Computed values

Calculations on diffusion of the pair of substitutional Mg and a vacancy on Si sites along the (011) twin boundary in MnP-type NiSi with r²SCAN (remark: not checked against measurements) yield a segregation energy referenced to the identical defect in bulk NiSi (negative values favor segregation) of -0.36 eV.